[r2SCAN+D3(BJ)] zirconium tungsten molybdenum selenide (ZrW₂MoSe₈) (Pmm2, No. 25): reflectance at 589 nm = 35.96 %, refractive index at 589 nm = 3.873, extinction coefficient k at 589 nm = 0.666, refractive index at 193 nm = 1.822, extinction coefficient k at 193 nm = 2.235
[r2SCAN meta-GGA] kesterite ZnCu₂GeS₄, Ga atom occupying a Cu lattice site (site 1 of 2), sublattice concentration 1/8: reflectance at 589 nm = 24.69 %, refractive index at 589 nm = 2.799, refractive index at 193 nm = 2.644, extinction coefficient k at 193 nm = 1.686
[DFT (PBEsol)] Rb2CuAuCl6 (I4/mmm) (remark: doubtful: two programs disagree under PBEsol): reflectance at 589 nm = 15.40 %, extinction coefficient k at 589 nm = 0.905
[DFT (PBEsol)] Pt-Cu-In compound Pt₉CuIn₂ (P4/mmm, No. 123), neutral Pt vacancy (site 4 of 4), 24-atom supercell: reflectance at 589 nm = 66.85 %, refractive index at 589 nm = 2.764, extinction coefficient k at 589 nm = 4.380, refractive index at 193 nm = 1.683, extinction coefficient k at 193 nm = 1.740
[HSE06+BSE] AgNCO (P2₁/m, No. 11): reflectance at 589 nm = 13.20 %, refractive index at 589 nm = 2.141
[DFT (PBEsol)] cesium lithium silver chloride (Cs₂LiAgCl₄) (P4mm, No. 99): reflectance at 589 nm = 9.275 %, refractive index at 589 nm = 1.876, extinction coefficient k at 589 nm = 0.000, refractive index at 193 nm = 2.372, extinction coefficient k at 193 nm = 0.530
[MS-B86bl] W-Pd-Au compound WPd₂Au₂ (Cm, No. 8): reflectance at 589 nm = 59.88 %, refractive index at 589 nm = 4.949, extinction coefficient k at 589 nm = 3.735, refractive index at 193 nm = 1.346, extinction coefficient k at 193 nm = 1.855
[r2SCAN meta-GGA] C15 Mo₂Zr: reflectance at 589 nm = 64.46 %, refractive index at 589 nm = 4.282, extinction coefficient k at 589 nm = 4.505, refractive index at 193 nm = 1.068, extinction coefficient k at 193 nm = 2.909
[r2SCAN meta-GGA] TaMoCN (P-3m1), neutral O interstitial, 32-atom cell: reflectance at 589 nm = 55.36 %, refractive index at 589 nm = 3.435, extinction coefficient k at 589 nm = 3.333, refractive index at 193 nm = 2.211, extinction coefficient k at 193 nm = 1.935
[DFT (PBEsol)] Cu4Zn2SnGeSe8 (Amm2): reflectance at 589 nm = 29.04 %, refractive index at 589 nm = 3.135, extinction coefficient k at 589 nm = 0.756, refractive index at 193 nm = 1.974, extinction coefficient k at 193 nm = 2.147
[MGGAC] yttrium aluminum nitride (Y₃AlN) (Pm3̄m, No. 221): reflectance at 589 nm = 50.84 %, refractive index at 589 nm = 3.028, extinction coefficient k at 589 nm = 2.901, refractive index at 193 nm = 1.558, extinction coefficient k at 193 nm = 1.692
[SCAN] Ta-Ag compound TaAg₃ (P4/mmm, No. 123): reflectance at 589 nm = 58.92 %, refractive index at 589 nm = 2.845, extinction coefficient k at 589 nm = 3.594, refractive index at 193 nm = 1.199, extinction coefficient k at 193 nm = 1.943
[DFT (PBEsol)] rhombohedral AlBiO₃ (R3c, No. 161), Se atom occupying an Al lattice site, sublattice concentration 1/8: reflectance at 589 nm = 19.26 %, refractive index at 589 nm = 2.558, extinction coefficient k at 589 nm = 0.120, refractive index at 193 nm = 2.137, extinction coefficient k at 193 nm = 1.973
[DFT (PBEsol)] SnCa₆SiO₂ (P4/mmm, No. 123): reflectance at 589 nm = 41.12 %, refractive index at 589 nm = 3.749, extinction coefficient k at 589 nm = 1.707, refractive index at 193 nm = 1.161, extinction coefficient k at 193 nm = 1.554
[r2SCAN meta-GGA] vanadium indium oxide (V₃InO₆) (R3, No. 146): reflectance at 589 nm = 13.60 %, refractive index at 589 nm = 2.165, extinction coefficient k at 589 nm = 0.077, refractive index at 193 nm = 2.631, extinction coefficient k at 193 nm = 1.276
[LAK] Li8Rh4Al3Ga (P-43m): reflectance at 589 nm = 67.61 %, refractive index at 589 nm = 1.725, refractive index at 193 nm = 1.097, extinction coefficient k at 193 nm = 1.158
[DFT (PBEsol)] Al-Ir-Co compound AlIrCo₄ (F4̄3m, No. 216): reflectance at 589 nm = 62.31 %, refractive index at 589 nm = 3.292, extinction coefficient k at 589 nm = 4.065, refractive index at 193 nm = 1.879, extinction coefficient k at 193 nm = 1.711
[r2SCAN meta-GGA] Nb-Mo-Pt compound NbMoPt₄ (Pmmm, No. 47): reflectance at 589 nm = 57.82 %, refractive index at 589 nm = 4.394, extinction coefficient k at 589 nm = 3.546, refractive index at 193 nm = 1.305, extinction coefficient k at 193 nm = 2.230
[DFT (PBEsol)] Ti3O4 (Fmmm): reflectance at 589 nm = 79.99 %, refractive index at 589 nm = 0.673, refractive index at 193 nm = 2.538
[DFT (PBEsol)] Ge4SeTe2S (Cm): reflectance at 589 nm = 69.42 %, extinction coefficient k at 589 nm = 5.140, refractive index at 193 nm = 1.132, extinction coefficient k at 193 nm = 2.231
[TASK] ilmenite-type MgGeO3 (R-3): reflectance at 589 nm = 6.964 %, refractive index at 589 nm = 1.717, extinction coefficient k at 589 nm = 0.000, refractive index at 193 nm = 2.036, extinction coefficient k at 193 nm = 0.155 [measured: MgGeO3 (phase not stated): refractive index 1.741 (at 589 nm, least principal value)]
[DFT (PBEsol)] HfTaAl4 (F-43m), Sc substituting for Hf, 1 in 4: reflectance at 589 nm = 56.74 %, refractive index at 589 nm = 4.136, extinction coefficient k at 589 nm = 3.444, refractive index at 193 nm = 1.333, extinction coefficient k at 193 nm = 2.768
[r2SCAN+D3(BJ)] ZnPI (P2₁/m, No. 11): reflectance at 589 nm = 20.11 %, refractive index at 589 nm = 2.621, extinction coefficient k at 589 nm = 0.109, refractive index at 193 nm = 1.788, extinction coefficient k at 193 nm = 1.807
[G0W0+BSE] NaHS (Pmc2₁, No. 26): reflectance at 589 nm = 6.855 %, refractive index at 589 nm = 1.709